crystal & space group & system & method & result \\
\hline
rock-salt yttrium arsenide & - & biaxially strained by -4.5% in the (001) plane, cell otherwise fixed & GGA-PBEsol & density of states within about 0.2 eV of the Fermi level 0.123 states/eV per atom; Drude plasma energy (mean over directions) 2.969 eV; Drude plasma energy (along c) 2.870 eV; resistivity times mean free path, ρλ (mean over directions) 43.76 10⁻¹⁶ Ω m²; resistivity times mean free path, ρλ (in the basal plane) 42.19 10⁻¹⁶ Ω m²; resistivity times mean free path, ρλ (along c) 47.26 10⁻¹⁶ Ω m² \\
orthorhombic osmium diboride & Pmmn, orthorhombic & - & GGA-PBEsol & density of states within about 0.2 eV of the Fermi level 0.204 states/eV per atom; Drude plasma energy (mean over directions) 4.575 eV; resistivity times mean free path, ρλ (mean over directions) 15.09 10⁻¹⁶ Ω m² \\